Task: estimate the r2SCAN0 result for BaSrTe2 (P4/mmm) (remark: doubtful: it includes the strain energy of another functional's geometry).
Answer: alloy formation enthalpy from the Fm3̄m parent compounds BaTe and SrTe 25.32 meV/atom